Simulation summary

At the DFT (r2SCAN) level, Sn3Ta7O20 in Cc (remark: the magnetic order is undecided) shows a net moment of 0.0 μB per atom.